Calculated properties

At the PBE level, the (010) surface plane of Sc2LuN3 (space group #71) (slab thickness = 6.9 Å) shows an ionisation energy of 3.33 eV. At the HSE03 level, the (11-20) surface plane of Zn3BeS3Se (space group #156) (slab thickness = 9.4 Å) shows an ionisation energy of 6.28 eV.